Computed values

| Crystal | Space group | System | Theory | Remark | Work function [eV] |
|---|---|---|---|---|---|
| CuHf4Zn3 | P4/mmm | (110) slab, 9.1 Å thick | r²SCAN+D3(BJ) | - | 4.27 |
| Ir8Co | I4/mmm | (110) surface, 11.4 Å film | DFT-HSE06 | - | 5.68 |
| Ti5Ru6Sb | Immm | (001) surface, 13.0 Å film | DFT-r2SCAN | - | 4.68 |
| NiPtSb4 | P2/m | (110) slab, 12.6 Å thick | r²SCAN+rVV10 | - | 4.79 |
| Ba2In4IrPd | Amm2 | (010) slab, 9.0 Å thick | DFT-PBEsol | - | 3.36 |
| Tl2Pd3Se4 | Fmmm | (110) surface, 10.8 Å film | DFT-PBEsol | - | 4.97 |
| Ti2Co | I4/mmm | (101) surface, 11.3 Å film | DFT-PBEsol | - | 3.18 |
| NbW8 | I4/mmm | (100) slab, 9.5 Å thick | DFT-r2SCAN | - | 4.35 |
| AlIn3P4 | R-3m | (11-20) slab, 7.6 Å thick | DFT-HSE06 | - | 5.17 |
| MgRh2 | P63/mmc | (10-10) slab, 8.8 Å thick | HSE12 | - | 4.14 |
| Cu4Mg5Pd | P4/mmm | (110) slab, 8.8 Å thick | r²SCAN+SOC | - | 3.87 |
| MnPt6Zn5 | Cmmm | (010) slab, 6.0 Å thick | DFT-HSE06 | not the ground state | 4.71 |
| Ga5Mg | C2/m | (110) slab, 3.7 Å thick | BEEF-vdW | - | 4.50 |
| Ca3Ga3GePd2 | P-62m | (10-10) slab, 18.8 Å thick | HSE12 | - | 2.77 |
| Cr2ZrS4 | - | (001) film, about 11 Å thick (on the ordered crystal's own axes), with O for the outermost S | PBEsol+SOC | - | 5.20 |
| Co2GaGe2 | P-3m1 | (0001) slab, 4.7 Å thick | WC | doubtful | 4.86 |